Compound & Case & Functional & Difference in zero-point energy between the transition state and the adsorbed state (TS minus adsorbed) [eV] \\
\hline
Si(111) with a full layer of H, one on each top Si atom & etch step I(g) → I (on the site's own Ge), with the surface's Ge-I parted (the first reaction of I• near the Ge-Si back bond of (*Si)GeI3), 1.15 nm² cell & r²SCAN+rVV10 & -0.01 \\